DFT results

GdRu2Ge2 (space group I4/mmm); DFT-PBEsol; electron-phonon coupling strength in the minority spin channel 0.29; spin-resolved λtr for the minority channel 0.31
PdRhSe4 (space group P2/m); DFT-r2SCAN; λep 0.27; percentage of the electron-phonon coupling constant λ from the three lowest branches 34 %; critical temperature for superconductivity 0.00 K; Tc (anisotropic) 0.00 K; electronic heat capacity coefficient renormalised by electron-phonon coupling 4.5 mJ/(K² mol of formula units); DOS at EF summed over both spin channels 0.25 per eV per atom
Y3Rh2AgIn3 (space group P-62m); DFT-r2SCAN; λep 0.44; percentage of the electron-phonon coupling constant λ from the three lowest branches 25 %; critical temperature for superconductivity 0.40 K; Tc (anisotropic) 0.39 K; critical temperature Tc estimated with McMillan's equation 0.46 K; Tc (Allen-Dynes) 0.47 K
PrOs2Si2 (space group I4/mmm); DFT-r2SCAN; λep 0.29; percentage of the electron-phonon coupling constant λ from the three lowest branches 31 %; superconducting critical temperature Tc in the absence of 4f moments 0.00 K; Tc (anisotropic gap, no 4f moments) 0.00 K; electronic heat capacity coefficient renormalised by electron-phonon coupling 7.0 mJ/(K² mol of formula units); DOS at EF summed over both spin channels 0.46 per eV per atom